| Crystal | Space group | Method | Result |
|---|---|---|---|
| Bi<sub>2</sub>InHf<sub>4</sub>N<sub>2</sub> | P6<sub>3</sub>/mmc | r²SCAN | magnetic moment 0.00 μB per atom |
| (021) Ga<sub>2</sub>Zn<sub>2</sub>O<sub>5</sub> surface | Cmcm | r²SCAN | surface formation energy 0.69 J m-2 |